First-principles data

Calculations on CdHSeF (P6cc) with r²SCAN yield a theoretical density of 4.62 g/cm³, an energy above the convex hull of competing phases of 77 meV/atom and a cohesive energy of the solid of 2.83 eV/atom. Calculations on AgIn2Te3I (P1) with HSE yield a calculated band gap of 1.6 eV. With GGA-PBE, we obtain for LiBeH2(BH4) (P1) a net magnetic moment μ of 0.0 Bohr magnetons per atom. Calculations on Sr2AsI (R-3m) with HSE yield a calculated minimum direct band gap of 2.37 eV, a theoretical density of 4.30 g/cm³ and an energy above the convex hull of competing phases of -54 meV/atom.